Computed values

Q: What does rev-vdW-DF2 give for I substituting for Te (next to 1 Nb and 2 W) in NbW2MoTe8 (Pmm2) (1 in 16) (remark: doubtful: the average over energy may be far from the value at the Fermi level itself, and can even change the other way)?
A: The DOS near E_F (about ±0.4 eV) is 0.277 states/eV per atom.

Q: What does r²SCAN give for a neutral aluminum-on-titanium antisite in Ti2TaNi2Al5 (P4/mbm) (periodic cell with 40 atoms)?
A: The DOS near E_F (about ±0.4 eV) is 0.575 states/eV per atom.

Task: estimate the HSE result for a neutral interstitial nitrogen atom in Ti2Ni (I4/mcm) (periodic cell with 24 atoms).
Answer: DOS near E_F (about ±0.4 eV) 0.840 states/eV per atom

Task: estimate the PBEsol+U result for barium at the titanium position in gamma-TiAl (substituted fraction x = 1/16).
Answer: DOS near E_F (about ±0.4 eV) 0.912 states/eV per atom

Q: What does GGA-PBEsol give for a neutral missing palladium atom in WPd2 (I4/mmm) (periodic cell with 27 atoms)?
A: The DOS near E_F (about ±0.4 eV) is 0.693 states/eV per atom.

Q: What does GGA-PBEsol give for Nb3Mo2CrC6 (C2/m)?
A: The DOS near E_F (about ±0.4 eV) is 0.613 states/eV per atom, the spin polarization P close to the Fermi level is -5.21 % and the highest spin moment of any atom is 0.748 μ_B.

Q: What does r²SCAN give for phosphorus at the selenium position (site 2 of 3) in TaWSSe3 (P-3m1) (substituted fraction x = 1/18)?
A: The DOS near E_F (about ±0.4 eV) is 0.314 states/eV per atom.

Task: estimate the r²SCAN result for Y2NiAl4Si2 (C2/m).
Answer: DOS near E_F (about ±0.4 eV) 0.307 states/eV per atom

Task: estimate the r²SCAN result for Ti3Cr2C2N3 (R-3m).
Answer: DOS near E_F (about ±0.4 eV) 0.242 states/eV per atom, spin polarization P close to the Fermi level -12.42 % and highest spin moment of any atom 2.346 μ_B

Q: What does HSE12s give for a neutral missing vanadium atom in VMoC (P3m1) (periodic cell with 27 atoms)?
A: The DOS near E_F (about ±0.4 eV) is 0.447 states/eV per atom.

Q: What does OFR2 give for CrFe5Al4 (P4/mmm)?
A: The DOS near E_F (about ±0.4 eV) is 1.019 states/eV per atom, the spin polarization P close to the Fermi level is -21.91 % and the highest spin moment of any atom is 0.776 μ_B.

Task: estimate the AM05 result for Mg3Zr2 (R-3m).
Answer: DOS near E_F (about ±0.4 eV) 0.800 states/eV per atom

Task: estimate the r²SCAN result for calcium at the titanium position in TiCr2 (Fd-3m) (substituted fraction x = 1/8).
Answer: DOS near E_F (about ±0.4 eV) 0.854 states/eV per atom

Q: What does r²SCAN give for a neutral In interstitial in Rh3In4 (R-3m) (28-atom cell)?
A: The DOS near E_F (about ±0.4 eV) is 0.345 states/eV per atom.

Q: What does r2SCAN-L give for Nb substituting for Ta (site 2 of 2) in 6R-TaS2 (R3m) (25% Nb)?
A: The DOS near E_F (about ±0.4 eV) is 0.542 states/eV per atom.

Task: estimate the r2SCAN+SOC result for T2-Ta5B2Si.
Answer: DOS near E_F (about ±0.4 eV) 0.316 states/eV per atom

Task: estimate the rMS-RPBEl result for ruthenium at the tantalum position (13-fold site) in Ta2Se (P4/nmm) (substituted fraction x = 1/16).
Answer: DOS near E_F (about ±0.4 eV) 0.548 states/eV per atom

Q: What does TM give for Ge substituting for Pb in Ti6Pb2O (P-3m1) (1 in 6)?
A: The DOS near E_F (about ±0.4 eV) is 0.972 states/eV per atom.

Q: What does HSEsol give for germanium at the gallium position (8-fold site) in Au8Ga3Sn2 (C2/m) (substituted fraction x = 1/6)?
A: The DOS near E_F (about ±0.4 eV) is 0.249 states/eV per atom.

Task: estimate the GGA-PBEsol result for Bi substituting for W (site 1 of 3) in Ta3W3Mo (Cm) (1 in 12).
Answer: DOS near E_F (about ±0.4 eV) 0.666 states/eV per atom

Task: estimate the WC result for a neutral missing oxygen atom (site 2 of 5) in Sr2LaMn2O7 (I4mm) (periodic cell with 48 atoms).
Answer: DOS near E_F (about ±0.4 eV) 0.131 states/eV per atom, spin polarization P close to the Fermi level 62.65 %, net μ_spin per cell 29.9 μ_B and highest spin moment of any atom 3.553 μ_B

Task: estimate the r2SCAN+SOC result for cadmium at the indium position in BaMgPt2In (I-4m2) (substituted fraction x = 1/5).
Answer: DOS near E_F (about ±0.4 eV) 0.445 states/eV per atom

Task: estimate the GGA-PBEsol result for ScTiAl6 (P4/mmm).
Answer: DOS near E_F (about ±0.4 eV) 0.423 states/eV per atom

Q: What does r2SCAN+rVV10 give for cobalt at the titanium position in 1T-TiSe2 (substituted fraction x = 1/9)?
A: The DOS near E_F (about ±0.4 eV) is 0.240 states/eV per atom.

Q: What does GGA-PBEsol give for a neutral Pd-on-Au antisite (site 1 of 2) in La8Ir3PdAu4 (R-3m) (32-atom cell)?
A: The DOS near E_F (about ±0.4 eV) is 0.541 states/eV per atom.

Task: estimate the r²SCAN result for selenium at the sulfur position (site 2 of 2) in Y6As2PS3 (P-1) (substituted fraction x = 1/9).
Answer: DOS near E_F (about ±0.4 eV) 0.301 states/eV per atom

Task: estimate the HSE12s result for a neutral gallium-on-magnesium antisite in Mg3Y3PdCuGa (P3) (periodic cell with 27 atoms).
Answer: DOS near E_F (about ±0.4 eV) 0.591 states/eV per atom

Q: What does r²SCAN give for a neutral Ag-on-Cu antisite (site 2 of 3) in AgCu7 (Cmmm) (32-atom cell)?
A: The DOS near E_F (about ±0.4 eV) is 0.276 states/eV per atom.

Q: What does GGA-PBEsol give for Li substituting for Cu (next to 1 Au, 1 Cu and 6 Sn) in AuCuSn2 (R-3) (1 in 6)?
A: The DOS near E_F (about ±0.4 eV) is 0.343 states/eV per atom.

Q: What does SCAN+rVV10 give for a neutral Rh vacancy (site 2 of 2) in Rh2PtAl (I-4m2) (32-atom cell)?
A: The DOS near E_F (about ±0.4 eV) is 0.795 states/eV per atom.

Q: What does HSE give for MgHfZr6 (P4/mmm)?
A: The DOS near E_F (about ±0.4 eV) is 0.944 states/eV per atom.

Q: What does DFT-LDA give for a neutral missing silver atom (site 2 of 2) in PdAg2 (Pnma) (periodic cell with 36 atoms)?
A: The DOS near E_F (about ±0.4 eV) is 0.385 states/eV per atom.